Calculated properties

When a Co atom occupying a Fe lattice site (6-fold site) in BaFe$_2$HfO$_6$ in R3, No. 146 (1 of 6 replaced) is calculated with RPBE (remark: doubtful: it includes the strain energy of another functional's geometry), the substitutional energy is 1.5 eV.
When the (11-20) surface of NaYAsBr in R3m (12.4 Å film) is calculated with DFT (LDA), the average nearest-neighbor distance ⟨d$_{NN}$⟩ is 2.763 Å, the film thickness (nucleus to nucleus) is 10.71 Å and the minimum distance between any two atoms is 2.623 Å.
We ran PBE+D3(BJ) on a N atom occupying a Se lattice site (site 4 of 8) in NbW$_2$MoSe$_8$ in P3m1, No. 156 (1 of 24 replaced) and found that its N(E) within ~0.4 eV of E$_F$ is 0.271 states/eV per atom.
We ran r2SCAN+D3(BJ) on NaScZn$_4$N$_4$ in P2/m, No. 10 and found that its E$_{form}$ is -0.5 eV per atom.